B3LYP gives β-H2NiO2 (at 2 GPa) a total magnetic moment per atom of 0.40 μ_B/atom.
r2SCANh gives BrIPb [P3m1] (+1.6% biaxial strain in the (0001) plane) a calculated E_g^dir of 3.267 eV.